Calculated properties

When a bismuth-on-silicon substitution in alpha-silicon nitride (Wyckoff 6c, CN = 4 (N), d_avg = 1.74 Å) is calculated with r2SCAN with HSE06 band edges (remark: spin-orbit coupling matters here, and is left out; a charge may not be stable; an unsure finite-size correction; the carriers may be the host's own; the host's gap may be too narrow; this method missed its lab check), the (3−/4−) charge transition level above the VBM is 6.01 eV, the (3−/4−) charge transition level below the CBM is 0.12 eV, the (4−/5−) charge transition level above the VBM is 6.03 eV and the (4−/5−) charge transition level below the CBM is 0.10 eV.
We ran DD-r2SCAN on a vacancy–hydrogen defect pair (V_Ga–H_i) in IGZO in P2/m, No. 10 (cation-ordered structure, total magnetic moment 1 μB for q = -1 and 0 μB for q = -2) (remark: one charge is never the lowest (negative U)) and found that its (−/2−) charge transition level above the VBM is 1.92 eV and its (−/2−) charge transition level below the CBM is 2.16 eV.
We ran hybrid DFT (HSE06) on an yttrium-on-silicon substitution in quartz (silica) in P3221, No. 154 (lowest-energy structure taken separately for each charge) (remark: not checked against measurements) and found that its (0/−) charge transition level above the VBM is 1.49 eV, its linear pressure coefficient of ε(0/-1) − E_VBM is 70 meV/GPa and its linear pressure coefficient of E_CBM − ε(0/-1) is 35 meV/GPa.
When interstitial molybdenum in t-zirconia is calculated with G₀W₀@r2SCAN + r2SCAN relaxation energies (remark: a lower state may be missing; less sure for a partly filled d or f shell; an unsure finite-size correction; the host's gap may be too narrow; not converged with the cell's size; not checked against measurements), the (3+/2+) charge transition level above the VBM is 2.63 eV.